{"compound": "Ni3Te2Se4", "space_group": "C2/m", "method": "DFT (r2SCAN)", "average Bader volume of Ni [Å3]": 11.8, "average Bader volume of Te [Å3]": 25.7, "average Bader volume of Se [Å3]": 22.4}
{"compound": "Y3Zn4Ga2", "space_group": "C2/m", "method": "DFT (r2SCAN)", "hyperbolic bandwidth [eV]": 0.00, "⟨ε_2^inter⟩ (800–2500 nm)": 27}
{"compound": "Sr2Ir3Sb4", "space_group": "Fmmm", "method": "DFT (r2SCAN)", "average Bader volume of Sr [Å3]": 18.9, "average Bader volume of Ir [Å3]": 22.6, "average Bader volume of Sb [Å3]": 27.7}
{"compound": "Sc6AsP2Te3", "space_group": "C2/m", "method": "DFT (r2SCAN)", "average volume per atom [A^3/atom]": 22.2}
{"compound": "PtSn2Bi2Se2", "space_group": "C2/m", "method": "r²SCAN+rVV10", "interband ε_2 at 0.5 eV": 40, "interband ε_2 at 0.75 eV": 29, "interband ε_2 at 1 eV": 17, "interband ε_2 at 1.25 eV": 23, "interband ε_2 at 1.5 eV": 23, "interband ε_2 at 2 eV": 23}
{"compound": "MnRh3", "space_group": "Cmmm", "method": "DFT (r2SCAN)", "average Bader volume of Mn [Å3]": 10.2, "average Bader volume of Rh [Å3]": 14.9}
{"compound": "ordered Ba0.5Sr0.5Si", "space_group": "Amm2", "method": "DFT (r2SCAN)", "dip position in the reflection spectrum [nm]": 500, "reflectance R(λ_dip) [%]": 35}
{"compound": "Y8AgGe3Te4", "space_group": "R-3m", "method": "r²SCAN+rVV10", "unscreened plasma frequency [eV]": 2.06, "v_F,rms [×10⁵ m/s]": 3.17, "electrical resistivity times electron MFP [×10⁻¹⁶ Ω m²]": 38.7, "minimum plasma frequency [eV]": 1.95, "maximum plasma energy ħω_p [eV]": 2.25, "ρ_0λ along the best axis [×10⁻¹⁶ Ω m²]": 32.3}
{"compound": "LaYAg2Sn2", "space_group": "P3m1", "method": "DFT (r2SCAN)", "unscreened plasma energy of the conduction electrons [eV]": 1.51, "lowest bare plasma energy over all polarisations [eV]": 1.00, "lowest plasmon excitation energy [eV]": 12.36, "fraction of incident sunlight absorbed by an opaque specimen [%]": 48, "luminous transmittance of a 10 nm thick film [%]": 23, "hyperbolic bandwidth [eV]": 0.00}
{"compound": "CeHPo", "space_group": "P-6m2", "method": "DFT (r2SCAN)", "effective mass of electrons [m₀]": 11.00}
{"compound": "Sc2AlB2", "space_group": "Cmmm", "method": "DFT (r2SCAN)", "remark": "metallic, and in good metals electrons carry most of the heat", "B/G": 1.08, "v_l [km/s]": 9.17, "v_t [km/s]": 5.90, "Debye-averaged speed of sound [km/s]": 6.48, "T_D [K]": 811, "κ_L,min [W m⁻¹ K⁻¹]": 2.1}
{"compound": "Y6BiSe3S2", "space_group": "C2/m", "method": "DFT (r2SCAN)", "hyperbolic bandwidth [eV]": 0.00, "⟨ε_2^inter⟩ (800–2500 nm)": 28}
{"compound": "Cu2MgCr4S8", "space_group": "R-3m", "method": "DFT (r2SCAN)", "hull distance [meV atom⁻¹]": 20, "E_coh per atom [eV/atom]": 4.12, "density [g/cm^3]": 4.06}
{"compound": "Ba4MgGe2N6", "space_group": "Fddd", "method": "DFT (r2SCAN)", "ΔH_f [eV/atom]": -0.75}
{"compound": "La2ScRh3As4", "space_group": "P-4m2", "method": "DFT (r2SCAN)", "volume-normalised absorption cross-section of a small spherical particle in water over 400–700 nm [μm²/μm³]": 15, "volume-normalised absorption cross-section of a small spherical particle in water over 700–1350 nm [μm²/μm³]": 8.0}
{"compound": "Tl2SnO3", "space_group": "Pnma", "method": "DFT (r2SCAN)", "C11 [GPa]": 90.9, "C12 [GPa]": 26.7, "C13 [GPa]": 22.4, "C22 [GPa]": 168, "C23 [GPa]": 20.8, "C33 [GPa]": 50.9}
{"compound": "K3PtF7", "space_group": "P4/mbm", "method": "DFT (r2SCAN)", "calculated band gap E_g [eV]": 3.29}
{"compound": "tin dithiocyanate", "space_group": "P-1", "method": "r²SCAN+rVV10", "effective mass of electrons [m₀]": 1.50}
{"compound": "Sc2RhZn", "space_group": "Fm-3m", "method": "DFT (r2SCAN)", "volume-normalised absorption cross-section of a small spherical particle in water over 400–700 nm [μm²/μm³]": 19, "volume-normalised absorption cross-section of a small spherical particle in water over 700–1350 nm [μm²/μm³]": 10}
{"compound": "MgFeRh2C", "space_group": "P4/mmm", "method": "DFT (r2SCAN)", "bulk modulus [GPa]": 189}
{"compound": "CaCuHg2F8", "space_group": "P-1", "method": "r²SCAN shifted to the HSE06 gap", "n_∞": 1.62, "ε_∞": 2.62, "refractive index at 589 nm": 1.63, "optical anisotropy Δn in the long-wavelength limit": 0.047, "birefringence at 589 nm": 0.052, "Abbe no.": 50}
{"compound": "Zn3Al2Cr12Se24", "space_group": "I-4m2", "method": "r²SCAN shifted to the HSE06 gap", "n_∞": 3.03, "ε_∞": 9.21, "refractive index at 589 nm": 3.68, "optical anisotropy Δn in the long-wavelength limit": 0.003, "birefringence at 589 nm": 0.082, "threshold energy for direct absorption of 1 per micrometer [eV]": 1.56}
{"compound": "Ra2ScIrO6", "space_group": "Fm-3m", "method": "DFT (r2SCAN)", "PDOS(E_F) of radium 6d orbitals per eV per atom of Ra": 0.043, "PDOS(E_F) of scandium 3d orbitals per eV per atom of Sc": 0.11, "PDOS(E_F) of iridium 5d orbitals per eV per atom of Ir": 1.45, "PDOS(E_F) of oxygen 2p orbitals per eV per atom of O": 0.18}
{"compound": "CuZn6Ga", "space_group": "P4/mmm", "method": "DFT (r2SCAN)", "interband ε_2 at 3 eV": 10, "interband ε_2 at 5 eV": 2.7}